| formula | symmetry | case | theory | remark | result | experiment |
|---|---|---|---|---|---|---|
| BaFeRhAs2 | No. 119 | neutral rhodium-on-arsenic antisite (Rh_As), 25-atom cell, from the pure elements | MACE-MPA-0 (machine-learned potential) | - | formation energy 1.97 eV | - |
| MoRu3Si2 | No. 123 | manganese-on-ruthenium substitution (Mn_Ru) (13-fold site), 1 in 12 | r²SCAN | - | DOS near EF (about ±0.4 eV) 0.458 states/eV per atom | - |
| Mg4La4N4SO3 | No. 8 | - | AM05 | doubtful: it includes the strain energy of another functional's geometry | formation energy per atom -1.74 eV atom⁻¹ | - |
| FeCo2B | No. 62 | (010) face, 13.0 Å film | PBEsol | - | DOS near EF (about ±0.2 eV) 1.015 states/eV per atom; spin polarization near the Fermi level -52.15 %; largest single-site spin moment (m_max) 2.292 Bohr magnetons | - |
| ordered Sr0.5Ca0.5SeS | No. 30 | - | HSE06 | - | formation energy referenced to the P4/nbm phases of SrCaSe4 and SrCaS4 17.77 meV atom⁻¹ | - |
| TiPt2Se3Te3 | No. 156 | bromine-on-tellurium substitution (Br_Te) (site 3 of 3), 1 in 12 | rVV10 | - | DOS near EF (about ±0.4 eV) 0.522 states/eV per atom; spin polarization near the Fermi level 25.01 %; cell spin magnetic moment 1.548 Bohr magnetons; largest single-site spin moment (m_max) 0.385 Bohr magnetons | - |
| RaPbTeO6 | No. 149 | - | PBEsol | - | C33 88.89 GPa; C44 30.72 GPa; Hill-averaged Poisson ratio 0.322; polycrystalline P-wave velocity 4.149 km/s; S-wave velocity of the polycrystalline material 2.127 km/s; Debye temperature from elastic wave velocities 274.9 K | - |
| Fr3Cu3As2 | No. 166 | sulfur-on-arsenic substitution (S_As), 1 in 8 | r²SCAN | doubtful | substitutional energy -0.25 eV | - |
| TaMoSe4 | No. 51 | isolated sheet, 3 layers | HSE06+D3(BJ) | - | vacuum work function 5.70 eV | - |
| AgVF6 | No. 12 | neutral interstitial hydrogen (H_i), 32-atom cell | r²SCAN | - | cell spin magnetic moment 1 Bohr magnetons; largest single-site spin moment (m_max) 0.700 Bohr magnetons | - |
| FrNaH2 | P4/nmm | (100) surface, 18.0 Å film | MS-PBEl | - | ionization energy 3.71 eV | - |
| LaIrRhAs2 | No. 129 | (100) face, 8.6 Å film | r²SCAN | - | E_surf 1.04 J/m^2 | - |
| MnIrCoAl | No. 216 | (110) face, 10.3 Å film | r²SCAN | - | vacuum work function 4.84 eV | - |
| Sr2Au5Al5 | No. 47 | indium-on-aluminum substitution (In_Al) (next to 3 Al and 5 Au), 1 in 10 | PET-OMat-S (machine-learned potential) | - | substitutional energy 0.42 eV | - |
| stannite Cu2HgGeS4 | I-42m | - | r2SCANh | - | computed maximum bandgap in the neighbourhood of the Fermi energy 0.914 eV; computed energy separation between the highest filled and lowest empty states 0.914 eV | Cu2HgGeS4 (high-temperature orthorhombic, Pmn21): band gap 1.6 eV |
| ordered CdSe0.5S0.5 | No. 65 | - | MACE-MPA-0 (machine-learned potential) | - | formation energy referenced to the P42/mnm phases of CdSe and CdS 0.668 meV atom⁻¹ | - |
| YIr5 | No. 191 | - | MACE-MPA-0 (machine-learned potential) | - | modulus of rigidity (Hill average) 84.25 GPa; Young's modulus E in the Hill approximation 226.2 GPa; C11 329.1 GPa; C12 193.6 GPa; C13 164.9 GPa; C33 460.8 GPa | - |
| HgZn2SeTe2 | P3m1 | As substituting for Se (next to 4 Zn), 1 in 6 | r²SCAN | doubtful: the moment doesn't fit the electron count, so bands are partly filled on this k-mesh | cell spin magnetic moment 0.554 Bohr magnetons; largest single-site spin moment (m_max) 0.075 Bohr magnetons | - |
| Ca3Ga4Al2 | No. 12 | neutral aluminum-on-calcium antisite (Al_Ca) (13-fold site), 27-atom cell | TM | - | DOS near EF (about ±0.4 eV) 0.402 states/eV per atom | - |
| Ta11Mo5 | No. 6 | neutral molybdenum-on-tantalum antisite (Mo_Ta) (site 2 of 8), 32-atom cell, Ta-rich | PET-OMat-S (machine-learned potential) | - | formation energy -0.07 eV | - |
| Mg2YAg | F-43m | - | rev-vdW-DF2 | - | DOS near EF (about ±0.2 eV) 0.630 states/eV per atom; mean carrier speed at the Fermi energy 4.175 10⁵ m/s | - |
| MnSb2 | No. 205 | - | PBEsol | - | unit cell dimension a 6.469 Å; calculated density 7.323 g/cc; nearest-neighbor distance averaged over all atoms 2.676 Å; shortest interatomic distance 2.676 Å | - |
| InSbTe2 | R3m | - | PET-OMat-S (machine-learned potential) | - | atomic volume 33.8 Å³/atom | - |
| RbK2SnSb3 | No. 8 | (010) face, 8.6 Å film | HISS+SOC | - | ionization energy 3.63 eV | - |
| AuCu I | - | lutetium-on-gold substitution (Lu_Au), 1 in 16 | SevenNet-0 (machine-learned potential) | - | substitutional energy -1.31 eV | - |
| C38-type MnAlGe | - | nickel-on-germanium substitution (Ni_Ge), 25% Ni | vdW-DF-cx | - | DOS near EF (about ±0.4 eV) 0.552 states/eV per atom; spin polarization near the Fermi level -7.34 %; cell spin magnetic moment 7.964 Bohr magnetons; largest single-site spin moment (m_max) 1.961 Bohr magnetons | - |
| Mg6Pd2Zn | No. 164 | tin-on-magnesium substitution (Sn_Mg) (next to 3 Mg, 3 Pd and 1 Zn), 1 in 24 | HSE06 | - | substitutional energy -0.17 eV | - |
| ordered Mg0.25Cd0.75S0.25Se0.75 | No. 8 | (010) face, 8.5 Å film | HSEsol | - | computed Eg 2.71 eV | - |
| TaAl2 | No. 62 | manganese-on-tantalum substitution (Mn_Ta), 1 in 8 | HSE06 | - | DOS near EF (about ±0.4 eV) 0.285 states/eV per atom; spin polarization near the Fermi level -4.98 %; cell spin magnetic moment 3.733 Bohr magnetons; largest single-site spin moment (m_max) 3.915 Bohr magnetons | - |
| BeZnS2 | No. 26 | (010) face, 18.8 Å film | PBEsol | - | E_surf 0.58 J/m^2 | - |
| NbRu2Al | No. 123 | (110) face, 8.7 Å film | r²SCAN | - | vacuum work function 4.56 eV | - |
| RuNi2Cu2Al5 | No. 38 | - | HSE06 | - | computed Eg 0.00 eV | - |